{"formula": "Mg3In2Se6", "sg": "R-3m", "case": "temperature: 900, bands: hse06, carriers: electrons, doping: 19", "xc": "phonons at Γ and the response to a field (r²SCAN+rVV10)", "DC dielectric constant specified in the AMSET settings": 12.8, "effective polar-optical-phonon (POP) energy [meV]": 28}
{"formula": "bcc Fe", "sg": "Im-3m", "xc": "r2SCAN", "largest atom-resolved magnetic moment [μB]": 2.81, "magnetization [T]": 2.63, "magnitude of the spin polarisation P at the Fermi energy [%]": 65, "E(lowest non-FM order) − E(FM) [meV per magnetic atom]": 357, "expt.": "ordered moment 2.22 μB (bcc, for Fe, polarised neutron diffraction), saturation magnetisation 2.16 T (α)"}
{"formula": "ZnV4(PO4)6", "sg": "P-1", "case": "temperature: 300, mass of: Zn, mass: 7.0", "xc": "Boltzmann equation in r²SCAN+U, with Zn's mass set to 7", "remark": "without scattering by spins", "average lattice thermal conductivity at 300 K (BTE, r2SCAN+U) with the atomic mass of one element changed [W/m-K]": 1.82, "largest eigenvalue of the κl tensor at 300 K (Peierls–Boltzmann equation, r2SCAN+U, mass of one species rescaled) [W/m-K]": 2.14, "lowest directional κL at 300 K (r2SCAN+U, phonon BTE, one element's mass altered) [W/m-K]": 1.41, "max/min anisotropy of κ_lat at 300 K from the r2SCAN+U phonon BTE with mass substitution on one element": 1.52, "r2SCAN+U BTE mean phonon thermal conductivity κph at 300 K with no isotope disorder and the mass of one element substituted [W/m-K]": 1.82, "a-axis phonon thermal conductivity κph at T = 300 K (Boltzmann transport, r2SCAN with Hubbard U, one element's mass artificially changed) [W/m-K]": 1.92}
{"formula": "Ba2N2Ni3", "sg": "Aea2, No. 41", "xc": "PBEsol", "modulus of rigidity (G) [GPa]": 26, "elastic modulus [GPa]": 70}
{"formula": "neodymium niobate", "sg": "C2/c, No. 15", "xc": "r2SCAN", "maximum directional lattice thermal conductivity at 300 K from the Boltzmann transport equation with r2SCAN [W/m-K]": 4.33}
{"formula": "F2O8P2SrV2", "sg": "P1, No. 1", "xc": "r²SCAN+U", "E_f [eV per atom]": -2.88}
{"formula": "Ni2PdSc6", "sg": "Immm, No. 71", "case": "(111)-oriented surface, no spin", "xc": "r2SCAN", "surface energy γ [J/m2]": 1.45}
{"formula": "Ca2CdPd2", "sg": "C2/c, No. 15", "xc": "r2SCAN", "average volume per atom [Å^3/atom]": 22.6}